DFT results

Formula, Symmetry, Case, Method, Remark, Highest-frequency Γ mode without LO–TO splitting [cm-1]
MgGeN2, P3m1, -0.75% biaxial strain in the (0001) plane, PBE+D3(BJ), without LO-TO splitting, 817